First-principles data

r2SCAN+rVV10 predicts that Hg₂PoTe (Pbam) has a shear modulus μ of 8 GPa and an elastic modulus (E) of 21 GPa.